Relaxed structures from a DFT study of interstitial C near the interface of Al2O3 on 4H-SiC(0001)

They can include metastable forms and reference structures, such as a clean host or a free molecule. Learned potentials proposed many of the starting structures, and made any amorphous part.

A periodic cell (Al50C76H4O81Si75, charge -2), relaxed in r2SCAN:
286
Lattice="11.0974 0 0 -0.4268 11.0892 0 0.2194 0.2714 24.2736" pbc="T T T"
C 8.144 0.797 0.188
C 10.301 3.101 0.201
C 7.271 3.733 0.24
C 4.232 4.416 0.181
C 6.462 6.644 0.238
C 5.574 9.621 0.195
C 5.141 1.498 0.321
C 3.425 7.483 0.283
C 0.424 8.225 0.281
C 8.642 8.902 0.291
C 2.559 10.415 0.34
C 0.031 0.054 0.445
C 2.189 2.281 0.35
C 1.295 5.217 0.407
C 9.439 5.97 0.43
Si 6.468 0.268 0.809
Si 8.587 2.519 0.792
Si 5.565 3.251 0.836
Si 4.715 6.156 0.77
Si 6.864 8.388 0.808
Si 0.409 1.829 0.882
Si 7.708 5.432 0.9
Si 1.686 7.007 0.866
Si 3.912 9.179 0.914
Si 8.968 10.676 0.903
Si 3.471 1.038 0.977
Si 2.609 4.018 1.006
Si 10.69 4.721 1.043
Si 9.896 7.689 0.991
Si 0.844 9.883 1.004
C 8.582 2.517 2.75
C 4.72 6.203 2.723
C 6.883 8.423 2.739
C 6.44 0.283 2.75
C 3.451 1.035 2.838
C 0.471 1.807 2.806
C 5.578 3.251 2.763
C 7.715 5.459 2.801
C 1.739 6.952 2.793
C 3.877 9.178 2.799
C 8.988 10.649 2.808
C 2.601 3.991 2.863
C 10.702 4.736 2.892
C 9.86 7.695 2.862
C 0.902 9.909 2.869
Si 1.734 0.557 3.441
Si 9.847 1.295 3.408
Si 6.873 2.015 3.37
Si 3.895 2.764 3.442
Si 8.982 4.225 3.438
Si 6.001 4.976 3.392
Si 3.03 5.734 3.416
Si 8.142 7.19 3.417
Si 5.168 7.925 3.373
Si 2.177 8.669 3.441
Si 10.272 9.427 3.449
Si 7.286 10.15 3.4
Si 4.322 10.892 3.422
Si 0.889 3.502 3.472
Si 0.044 6.468 3.465
C 1.743 0.551 5.333
C 9.852 1.292 5.318
C 6.865 2.018 5.293
C 3.887 2.762 5.333
C 8.992 4.238 5.335
C 6.006 4.982 5.302
C 3.032 5.726 5.322
C 8.141 7.199 5.32
C 5.163 7.932 5.293
C 2.18 8.671 5.336
C 10.279 9.425 5.337
C 7.287 10.148 5.308
C 4.308 10.891 5.319
C 0.896 3.505 5.355
C 0.044 6.464 5.352
Si 6.441 0.293 5.927
Si 3.455 1.036 5.939
Si 0.463 1.777 5.948
Si 8.563 2.514 5.937
Si 5.597 3.258 5.929
Si 2.607 4 5.946
Si 7.712 5.475 5.936
Si 4.737 6.215 5.937
Si 9.851 7.698 5.942
Si 6.862 8.428 5.937
Si 3.889 9.164 5.939
Si 0.895 9.907 5.942
Si 8.993 10.654 5.933
Si 10.705 4.735 5.955
Si 1.754 6.95 5.957
C 6.436 0.292 7.819
C 3.456 1.038 7.824
C 0.468 1.773 7.832
C 8.559 2.516 7.833
C 5.599 3.265 7.821
C 2.609 3.999 7.836
C 10.708 4.733 7.841
C 7.722 5.481 7.825
C 4.739 6.217 7.835
C 1.754 6.944 7.845
C 9.854 7.701 7.822
C 6.861 8.431 7.834
C 3.886 9.169 7.838
C 0.899 9.899 7.828
C 8.996 10.655 7.822
Si 5.168 1.538 8.438
Si 10.273 2.999 8.446
Si 10.714 11.128 8.444
Si 8.132 0.785 8.452
Si 2.181 2.273 8.451
Si 7.295 3.773 8.473
Si 4.319 4.49 8.46
Si 1.323 5.22 8.47
Si 9.428 5.982 8.456
Si 6.449 6.704 8.477
Si 3.459 7.447 8.475
Si 0.466 8.171 8.46
Si 8.569 8.928 8.457
Si 5.588 9.66 8.484
Si 2.602 10.404 8.458
C 8.115 0.779 10.347
C 5.166 1.549 10.306
C 10.263 2.987 10.327
C 9.446 5.999 10.324
C 8.569 8.936 10.337
C 10.721 11.114 10.326
C 2.187 2.279 10.354
C 7.299 3.793 10.393
C 4.317 4.485 10.36
C 1.323 5.207 10.373
C 6.457 6.701 10.37
C 3.453 7.447 10.377
C 0.478 8.159 10.351
C 5.58 9.658 10.4
C 2.601 10.414 10.356
Si 3.472 1.054 10.939
Si 0.469 1.76 10.905
Si 8.545 2.504 10.896
Si 10.685 4.73 10.944
Si 8.995 10.655 10.926
Si 6.4 0.305 10.994
Si 5.595 3.257 10.974
Si 2.611 3.998 10.959
Si 7.78 5.534 11.049
Si 4.752 6.216 10.971
Si 1.747 6.921 10.981
Si 9.857 7.718 10.971
Si 6.873 8.422 11.023
Si 3.869 9.174 10.993
Si 0.901 9.878 10.952
H 0.509 1.712 12.377
O 10.579 4.687 12.525
H 4.712 6.185 12.465
O 6.196 0.406 12.628
O 3.581 1.126 12.598
O 8.422 2.45 12.55
O 5.554 3.154 12.642
O 2.735 4.008 12.637
O 1.842 6.885 12.644
O 9.773 7.893 12.624
O 6.934 8.284 12.621
O 3.737 9.291 12.645
O 0.887 9.679 12.595
O 9.095 10.742 12.56
O 8.021 5.687 12.682
Al 4.258 10.923 13.548
Al 3.824 2.789 13.632
Al 9.32 4.142 13.634
Al 8.155 7.443 13.573
Al 6.902 2.324 13.703
Al 2.055 8.545 13.682
Al 10.23 9.458 13.706
Al 9.593 1.063 13.758
Al 2.586 5.464 13.909
O 10.324 2.658 14.083
O 10.547 11.174 14.396
O 7.981 1.013 14.579
O 4.984 1.752 14.595
O 7.718 3.758 14.573
O 8.764 8.907 14.624
O 2.741 10.239 14.624
O 2.116 1.825 14.727
O 3.913 4.358 14.74
O 2.932 7.131 14.711
O 0.52 8.819 14.8
O 1.262 4.639 14.887
Al 1.146 11.162 14.909
Al 0.726 2.894 14.956
O 9.755 5.249 15.022
O 5.229 10.348 15.097
O 7.627 6.835 15.228
Al 7.903 5.138 15.718
Al 6.697 11.159 15.751
Al 0.146 5.577 15.915
Al 3.894 9.609 16.071
Al 8.174 8.376 16.222
Al 4.739 1.415 16.293
Al 4.452 4.438 16.414
O 11.063 2.431 16.518
Al 2.86 7.2 16.475
O 1.008 6.949 16.578
Al 0.416 8.671 16.64
O 6.25 4.428 16.702
O 0.66 10.817 16.655
O 6.425 1.44 16.753
O 4.549 7.977 16.821
O 2.354 8.935 16.847
O 7.393 9.978 16.851
O 3.584 11.106 17.043
O 4.129 2.826 17.186
O 3.262 5.568 17.241
O 9.732 8.471 17.155
O 8.895 5.094 17.275
O 0.376 4.778 17.54
Al 6.862 2.957 17.625
Al 10.096 3.629 17.606
Al 0.382 1.156 17.675
O 7.278 7.44 17.714
O 8.588 2.647 17.815
Al 2.012 10.521 17.86
Al 5.598 7.722 18.238
O 2.035 1.204 18.352
Al 1.882 5.213 18.392
Al 8.599 6.436 18.372
O 0.613 9.013 18.601
Al 7.103 10.154 18.634
Al 3.412 2.236 18.712
O 10.354 0.216 18.757
O 5.508 9.418 18.904
O 10.778 2.644 18.973
Al 9.952 8.901 19.02
Al 8.981 1.472 19.093
O 7.385 0.702 19.155
O 2.403 3.64 19.186
O 6.27 3.432 19.284
O 9.838 7.123 19.416
O 2.687 10.056 19.393
O 5.341 6.424 19.534
O 4.668 1.228 19.566
O 8.231 9.23 19.57
O 8.077 5.462 19.733
O 1.692 6.459 19.662
Al 4.329 10.492 19.737
Al 1.816 8.399 19.839
Al 6.425 5.069 19.996
Al 1.03 2.849 20.055
Al 5.83 2.227 20.585
O 3.452 8.164 20.55
Al 10.733 0.384 20.757
O 9.288 1.457 20.775
O 1.259 1.281 20.866
Al 9.372 6.136 20.917
O 10.2 9.654 20.886
Al 4.443 6.92 21.118
O 0.794 4.046 21.24
O 4.62 3.125 21.416
Al 1.527 5.752 21.409
Al 8.532 9.119 21.421
O 1.371 8.869 21.549
O 4.529 10.312 21.482
O 3.379 5.566 21.612
O 8.305 7.34 21.687
O 6.462 5.187 21.81
O 10.926 6.25 21.762
O 7.141 2.257 21.862
O 5.785 7.915 21.856
O 7.339 10.375 21.928
O 9.119 4.541 21.979
Al 3.046 9.273 22.044
Al 8.506 0.953 22.376
O 10.336 0.584 22.512
Al 1.982 1.05 22.511
Al 7.564 3.881 22.544
Al 5.816 9.652 22.486
Al 3.822 4.089 22.588
Al 6.907 6.784 22.579
Al 10.805 4.439 22.651
Al 0.037 9.258 22.71
O 2.663 2.623 23.117
O 3.571 7.986 23.118
O 9.312 9.082 23.146
O 2.701 10.798 23.093
C 0.005 11.25 23.218
O 1.41 5.15 23.261
H 5.296 1.756 23.5
H 9.728 6.347 23.617

A periodic cell (Al50C76H4O81Si75, charge -1, net moment 1 μB), relaxed in r2SCAN:
286
Lattice="11.0974 0 0 -0.4268 11.0892 0 0.2194 0.2714 24.2736" pbc="T T T"
C 8.18 0.828 0.129
C 4.311 4.514 0.122
C 0.47 8.239 0.133
C 6.486 6.731 0.196
C 8.684 8.969 0.204
C 5.571 9.68 0.213
C 5.185 1.574 0.311
C 2.317 2.426 0.254
C 10.315 3.227 0.252
C 7.327 3.774 0.254
C 3.454 7.612 0.304
C 1.31 5.317 0.41
C 9.458 6.049 0.413
C 2.601 10.541 0.417
C 10.665 11.038 0.379
Si 4.754 6.256 0.733
Si 6.476 0.311 0.8
Si 0.528 2.096 0.801
Si 8.617 2.572 0.805
Si 5.611 3.33 0.827
Si 6.883 8.461 0.769
Si 2.691 4.142 0.934
Si 7.728 5.505 0.874
Si 1.733 7.077 0.861
Si 9.927 7.763 0.929
Si 0.923 9.854 0.94
Si 8.913 10.703 0.906
Si 3.517 1.149 1.002
Si 3.938 9.274 0.986
Si 10.711 4.851 1.08
C 6.47 0.352 2.735
C 0.511 1.846 2.706
C 8.611 2.566 2.735
C 5.605 3.324 2.749
C 4.742 6.28 2.697
C 6.916 8.488 2.713
C 3.487 1.129 2.847
C 2.631 4.071 2.808
C 7.737 5.525 2.776
C 1.768 7.031 2.779
C 9.894 7.761 2.81
C 3.906 9.261 2.844
C 0.919 9.953 2.812
C 9.01 10.703 2.784
C 10.724 4.806 2.902
Si 1.772 0.607 3.402
Si 9.878 1.35 3.375
Si 6.895 2.081 3.365
Si 3.921 2.851 3.439
Si 0.927 3.568 3.435
Si 8.999 4.288 3.429
Si 6.024 5.05 3.378
Si 3.057 5.807 3.4
Si 8.17 7.254 3.393
Si 5.199 7.994 3.371
Si 2.207 8.735 3.448
Si 10.298 9.478 3.43
Si 7.304 10.207 3.395
Si 4.353 10.973 3.436
Si 0.073 6.542 3.46
C 1.762 0.603 5.297
C 9.883 1.347 5.284
C 6.888 2.08 5.279
C 3.908 2.833 5.324
C 0.92 3.552 5.319
C 9.011 4.293 5.318
C 6.028 5.046 5.287
C 3.049 5.788 5.304
C 0.066 6.525 5.339
C 8.169 7.256 5.298
C 5.189 7.99 5.284
C 2.197 8.732 5.332
C 10.301 9.479 5.314
C 7.31 10.208 5.293
C 4.333 10.96 5.319
Si 6.466 0.356 5.924
Si 3.474 1.1 5.928
Si 0.487 1.828 5.933
Si 8.588 2.57 5.925
Si 5.62 3.322 5.924
Si 2.627 4.061 5.94
Si 10.726 4.79 5.939
Si 7.734 5.533 5.928
Si 4.757 6.274 5.929
Si 9.872 7.753 5.939
Si 6.887 8.484 5.928
Si 3.912 9.226 5.935
Si 0.913 9.965 5.937
Si 9.019 10.709 5.921
Si 1.772 7.008 5.958
C 6.457 0.346 7.806
C 3.469 1.091 7.809
C 0.487 1.822 7.816
C 8.581 2.565 7.818
C 5.619 3.318 7.813
C 2.62 4.052 7.828
C 10.725 4.782 7.825
C 7.741 5.532 7.817
C 4.753 6.269 7.821
C 1.767 6.995 7.844
C 9.871 7.749 7.816
C 6.881 8.482 7.817
C 3.903 9.221 7.827
C 0.915 9.953 7.819
C 9.018 10.704 7.808
Si 8.154 0.833 8.442
Si 5.184 1.588 8.426
Si 2.196 2.322 8.446
Si 10.294 3.049 8.438
Si 10.733 11.178 8.446
Si 7.317 3.82 8.47
Si 4.334 4.542 8.453
Si 1.331 5.269 8.475
Si 9.446 6.029 8.461
Si 6.463 6.755 8.465
Si 3.475 7.497 8.47
Si 0.479 8.226 8.464
Si 8.586 8.975 8.45
Si 5.609 9.713 8.47
Si 2.618 10.456 8.453
C 8.136 0.819 10.333
C 5.178 1.591 10.293
C 2.2 2.319 10.349
C 10.282 3.029 10.315
C 9.456 6.037 10.338
C 6.463 6.749 10.347
C 8.579 8.973 10.327
C 2.615 10.458 10.348
C 10.737 11.158 10.333
C 7.322 3.829 10.397
C 4.33 4.529 10.352
C 1.321 5.245 10.385
C 3.461 7.492 10.368
C 0.481 8.211 10.356
C 5.6 9.711 10.378
Si 3.486 1.092 10.94
Si 0.48 1.804 10.911
Si 8.575 2.535 10.899
Si 9.009 10.685 10.923
Si 6.421 0.354 10.976
Si 5.613 3.297 10.954
Si 2.622 4.038 10.953
Si 10.678 4.758 10.978
Si 4.763 6.264 10.964
Si 1.749 6.968 10.973
Si 9.859 7.759 10.984
Si 6.877 8.467 11.011
Si 3.892 9.221 10.975
Si 0.921 9.924 10.979
Si 7.774 5.584 11.052
H 0.501 1.772 12.388
H 4.737 6.23 12.454
O 6.233 0.489 12.621
O 3.605 1.16 12.603
O 8.491 2.42 12.555
O 5.577 3.167 12.626
O 2.757 4.014 12.629
O 10.52 4.649 12.561
O 1.801 6.921 12.625
O 9.742 7.912 12.637
O 6.904 8.339 12.608
O 3.81 9.335 12.614
O 0.938 9.735 12.623
O 9.085 10.728 12.557
O 7.937 5.763 12.676
Al 3.959 2.818 13.573
Al 8.051 7.424 13.593
Al 4.284 10.914 13.555
Al 6.908 2.217 13.659
Al 9.352 4.023 13.725
Al 2.035 8.484 13.685
Al 9.582 1.007 13.789
Al 10.113 9.395 13.76
Al 2.548 5.358 13.961
O 10.33 2.574 14.229
O 7.699 3.675 14.527
O 10.446 11.065 14.479
O 7.974 0.965 14.584
O 4.995 1.717 14.612
O 2.761 10.1 14.629
O 3.876 4.272 14.748
O 2.896 7.025 14.692
O 8.657 8.841 14.668
O 2.016 1.588 14.85
O 0.498 8.791 14.794
O 1.223 4.507 14.941
Al 1.088 10.938 14.857
Al 0.739 2.741 15.11
O 9.666 5.166 15.133
O 5.265 10.31 15.065
O 7.543 6.767 15.255
Al 7.757 5.051 15.678
Al 6.712 11.116 15.775
Al 0.092 5.475 15.936
Al 3.947 9.508 16.022
Al 4.752 1.375 16.332
Al 8.08 8.286 16.3
Al 4.4 4.329 16.434
O 0.998 6.841 16.545
Al 2.876 7.114 16.457
O 6.175 4.306 16.564
O 11.116 2.344 16.738
O 4.576 7.906 16.713
Al 0.381 8.561 16.656
O 0.645 10.6 16.658
O 6.441 1.375 16.806
O 2.368 8.826 16.867
O 7.402 9.981 16.921
O 3.65 10.993 17.033
O 9.686 8.387 17.122
O 4.038 2.74 17.219
O 3.2 5.467 17.217
O 8.528 4.711 17.367
Al 7.09 2.957 17.498
Al 0.451 0.902 17.599
O 0.188 4.717 17.569
Al 9.989 3.475 17.742
O 8.688 2.23 17.836
O 7.134 7.354 17.789
Al 2.093 10.428 17.78
O 2.062 1.049 18.3
Al 1.771 5.13 18.32
Al 5.357 7.679 18.331
Al 8.215 6.111 18.474
O 0.541 8.747 18.575
Al 7.081 10.241 18.685
Al 3.309 2.183 18.754
O 5.504 9.51 18.883
O 10.577 0.303 18.952
Al 9.884 8.567 18.969
O 6.412 3.259 19.101
O 2.221 3.564 19.157
O 9.603 6.845 19.305
O 10.363 2.906 19.437
O 3.732 7.762 19.406
O 2.557 9.944 19.397
Al 9.186 1.447 19.456
O 5.431 6.087 19.497
Al 1.966 8.163 19.534
O 8.262 9.295 19.533
O 7.444 0.746 19.559
O 4.602 1.156 19.623
O 1.584 6.332 19.576
Al 4.204 10.409 19.696
O 7.929 5.223 19.948
Al 0.835 3.06 20.183
Al 6.234 4.686 20.192
Al 6.089 2.009 20.307
Al 4.373 6.827 20.735
Al 10.793 11.073 20.715
O 10.242 9.266 20.808
O 1.257 1.529 20.894
Al 9.256 6.131 20.942
O 4.962 3.399 21.099
O 9.633 0.791 21.225
O 0.705 4.363 21.276
Al 1.464 6.088 21.421
O 1.796 8.086 21.402
Al 8.451 9.155 21.372
O 4.224 10.074 21.406
O 3.348 5.66 21.603
O 8.182 7.392 21.669
O 5.547 7.758 21.739
O 7.307 2.255 21.772
O 10.803 6.767 21.755
O 1.026 10.412 21.848
O 6.485 5.121 21.999
O 7.074 10.217 21.962
O 9.222 4.638 22.085
Al 2.644 9.534 22.183
Al 0.028 8.53 22.296
Al 8.247 0.773 22.364
Al 2.034 1.088 22.439
Al 4.041 4.188 22.436
Al 6.78 6.786 22.519
Al 5.454 9.432 22.529
Al 7.665 3.893 22.572
Al 10.85 4.433 22.765
O 2.797 2.748 23.024
O 9.364 9.276 23.058
O 3.681 8.473 23.227
O 2.863 11.07 23.236
O 1.24 5.423 23.271
H 5.312 1.816 23.491
H 9.735 6.372 23.599
C 0.546 1.032 23.667

A periodic cell (Al50C76H4O81Si75), relaxed in r2SCAN:
286
Lattice="11.0974 0 0 -0.4268 11.0892 0 0.2194 0.2714 24.2736" pbc="T T T"
C 8.19 0.809 0.128
C 4.32 4.508 0.119
C 0.458 8.254 0.136
C 10.341 3.183 0.22
C 7.338 3.759 0.249
C 6.487 6.715 0.194
C 8.676 8.938 0.2
C 5.573 9.671 0.211
C 5.196 1.566 0.307
C 2.339 2.42 0.253
C 3.451 7.611 0.294
C 1.315 5.316 0.4
C 9.465 6.027 0.406
C 2.604 10.544 0.425
C 10.612 11.041 0.359
Si 4.756 6.25 0.732
Si 6.475 0.299 0.807
Si 8.622 2.555 0.803
Si 5.621 3.323 0.828
Si 6.873 8.44 0.774
Si 0.574 2.132 0.853
Si 2.706 4.146 0.938
Si 7.73 5.49 0.876
Si 1.74 7.074 0.867
Si 9.92 7.743 0.938
Si 8.858 10.65 0.924
Si 3.537 1.147 1.013
Si 3.946 9.264 0.987
Si 0.972 9.818 0.966
Si 10.722 4.834 1.069
C 6.471 0.345 2.735
C 0.518 1.842 2.717
C 8.617 2.559 2.729
C 5.608 3.318 2.746
C 4.742 6.276 2.693
C 6.916 8.481 2.713
C 2.634 4.067 2.808
C 7.739 5.517 2.773
C 1.767 7.027 2.776
C 9.892 7.751 2.81
C 3.904 9.257 2.842
C 0.909 9.957 2.808
C 9.013 10.695 2.779
C 3.492 1.126 2.851
C 10.725 4.794 2.89
Si 1.782 0.608 3.414
Si 9.876 1.346 3.381
Si 6.897 2.076 3.368
Si 3.927 2.849 3.446
Si 0.932 3.571 3.447
Si 9 4.282 3.431
Si 6.025 5.045 3.381
Si 3.061 5.803 3.405
Si 8.167 7.244 3.399
Si 5.198 7.987 3.377
Si 10.292 9.465 3.438
Si 7.298 10.198 3.403
Si 4.355 10.967 3.443
Si 0.072 6.532 3.46
Si 2.211 8.726 3.454
C 1.764 0.598 5.298
C 9.885 1.34 5.282
C 6.89 2.075 5.277
C 3.91 2.829 5.325
C 0.922 3.548 5.322
C 9.012 4.288 5.316
C 6.028 5.042 5.285
C 3.05 5.784 5.303
C 0.066 6.518 5.335
C 8.169 7.251 5.297
C 5.189 7.986 5.284
C 2.195 8.73 5.33
C 10.302 9.473 5.314
C 7.313 10.203 5.293
C 4.335 10.956 5.321
Si 6.467 0.352 5.929
Si 3.477 1.097 5.934
Si 0.488 1.823 5.938
Si 8.588 2.565 5.928
Si 5.622 3.318 5.928
Si 2.629 4.057 5.946
Si 10.726 4.784 5.945
Si 7.735 5.527 5.932
Si 4.758 6.269 5.934
Si 9.871 7.746 5.943
Si 6.888 8.478 5.933
Si 3.913 9.222 5.94
Si 0.913 9.96 5.944
Si 9.02 10.704 5.927
Si 1.771 7.003 5.961
C 6.458 0.342 7.806
C 3.47 1.087 7.81
C 0.488 1.817 7.816
C 8.582 2.561 7.817
C 5.62 3.314 7.813
C 2.621 4.048 7.829
C 10.725 4.778 7.825
C 7.742 5.527 7.816
C 4.754 6.265 7.821
C 1.767 6.992 7.842
C 9.872 7.745 7.816
C 6.881 8.479 7.817
C 3.903 9.217 7.827
C 0.915 9.949 7.82
C 9.019 10.7 7.808
Si 8.154 0.83 8.446
Si 5.185 1.584 8.43
Si 2.197 2.318 8.45
Si 10.294 3.045 8.441
Si 10.733 11.175 8.45
Si 7.318 3.817 8.473
Si 4.335 4.538 8.456
Si 1.332 5.265 8.477
Si 9.446 6.025 8.464
Si 6.464 6.751 8.468
Si 3.475 7.493 8.473
Si 0.479 8.222 8.467
Si 8.586 8.971 8.454
Si 5.609 9.71 8.473
Si 2.618 10.452 8.458
C 8.137 0.816 10.334
C 5.179 1.588 10.294
C 2.2 2.315 10.349
C 10.282 3.025 10.316
C 9.456 6.034 10.338
C 6.463 6.745 10.347
C 8.579 8.971 10.327
C 2.615 10.455 10.349
C 10.737 11.154 10.334
C 7.322 3.826 10.396
C 4.33 4.526 10.351
C 1.321 5.241 10.383
C 3.462 7.489 10.368
C 0.482 8.207 10.358
C 5.599 9.708 10.379
Si 3.486 1.09 10.942
Si 0.481 1.801 10.913
Si 8.575 2.532 10.901
Si 9.009 10.682 10.926
Si 6.421 0.351 10.979
Si 5.613 3.295 10.954
Si 2.622 4.035 10.953
Si 10.679 4.756 10.979
Si 4.764 6.26 10.966
Si 1.75 6.963 10.975
Si 9.859 7.756 10.986
Si 6.877 8.464 11.013
Si 3.892 9.217 10.978
Si 0.921 9.921 10.98
Si 7.775 5.581 11.054
H 0.502 1.769 12.39
H 4.737 6.227 12.456
O 6.232 0.486 12.622
O 3.605 1.16 12.605
O 8.489 2.421 12.556
O 5.577 3.168 12.624
O 2.754 4.014 12.626
O 10.522 4.649 12.562
O 1.804 6.913 12.627
O 9.743 7.91 12.638
O 6.903 8.338 12.608
O 3.804 9.332 12.618
O 0.936 9.73 12.624
O 9.087 10.728 12.559
O 7.939 5.76 12.678
Al 3.958 2.824 13.572
Al 8.053 7.426 13.592
Al 4.284 10.915 13.553
Al 6.905 2.22 13.662
Al 9.349 4.026 13.723
Al 2.037 8.486 13.686
Al 9.582 1.01 13.791
Al 10.117 9.396 13.759
Al 2.545 5.37 13.951
O 10.329 2.578 14.23
O 7.698 3.677 14.528
O 10.451 11.068 14.478
O 7.974 0.969 14.586
O 4.999 1.728 14.61
O 2.759 10.107 14.633
O 3.874 4.283 14.74
O 2.896 7.038 14.692
O 8.659 8.845 14.667
O 0.498 8.784 14.796
O 2.019 1.599 14.854
O 1.222 4.519 14.939
Al 1.091 10.952 14.856
Al 0.739 2.753 15.106
O 9.662 5.173 15.132
O 5.26 10.32 15.07
O 7.54 6.774 15.256
Al 7.753 5.057 15.672
Al 6.712 11.122 15.775
Al 0.089 5.486 15.93
Al 3.942 9.52 16.025
Al 4.75 1.379 16.327
Al 8.08 8.291 16.293
Al 4.398 4.337 16.424
Al 2.881 7.123 16.454
O 6.172 4.312 16.562
O 1.005 6.841 16.561
O 11.115 2.355 16.738
O 4.576 7.921 16.718
Al 0.384 8.566 16.651
O 0.644 10.608 16.658
O 6.437 1.376 16.811
O 2.365 8.833 16.878
O 7.403 9.987 16.922
O 3.645 11.003 17.041
O 9.687 8.384 17.119
O 4.035 2.747 17.21
O 3.208 5.479 17.214
O 8.522 4.715 17.364
Al 7.085 2.963 17.488
Al 0.447 0.91 17.591
O 0.177 4.727 17.567
Al 9.979 3.484 17.726
O 8.683 2.232 17.826
O 7.135 7.364 17.794
Al 2.088 10.439 17.783
O 2.05 1.056 18.316
Al 1.765 5.153 18.296
Al 5.361 7.691 18.328
Al 8.214 6.116 18.466
O 0.534 8.763 18.579
Al 3.302 2.197 18.739
Al 7.085 10.249 18.682
O 5.51 9.519 18.896
O 10.57 0.322 18.953
Al 9.881 8.566 18.956
O 6.412 3.263 19.099
O 2.215 3.582 19.14
O 9.601 6.849 19.308
Al 9.179 1.467 19.447
O 10.337 2.933 19.435
O 3.732 7.783 19.421
O 2.554 9.954 19.403
O 5.428 6.096 19.495
Al 1.964 8.177 19.523
O 8.271 9.306 19.534
O 7.447 0.752 19.571
O 4.591 1.166 19.625
O 1.587 6.348 19.569
Al 4.203 10.419 19.693
O 7.923 5.231 19.946
Al 0.818 3.095 20.151
Al 6.23 4.691 20.18
Al 6.083 2.012 20.299
Al 4.378 6.836 20.73
Al 10.786 11.087 20.697
O 10.248 9.275 20.826
O 1.213 1.582 20.907
Al 9.245 6.126 20.931
O 4.956 3.402 21.096
O 9.639 0.802 21.242
O 0.709 4.385 21.261
Al 1.473 6.092 21.402
O 1.766 8.103 21.407
Al 8.45 9.154 21.365
O 4.218 10.1 21.416
O 3.35 5.676 21.605
O 8.182 7.393 21.67
O 5.544 7.764 21.747
O 7.295 2.252 21.779
O 10.796 6.746 21.764
O 1.056 10.474 21.809
O 6.476 5.12 21.998
O 7.074 10.213 21.962
O 9.215 4.635 22.083
Al 2.636 9.546 22.166
Al 8.235 0.77 22.347
Al 0.012 8.498 22.283
Al 2.063 1.114 22.379
Al 4.056 4.208 22.427
Al 6.779 6.786 22.514
Al 5.453 9.437 22.521
Al 7.658 3.891 22.564
Al 10.851 4.46 22.742
O 2.791 2.745 23.03
O 9.36 9.263 23.064
O 3.668 8.485 23.224
O 1.252 5.42 23.267
O 2.825 11.078 23.259
H 5.32 1.809 23.489
H 9.726 6.364 23.591
C 0.642 0.96 23.736
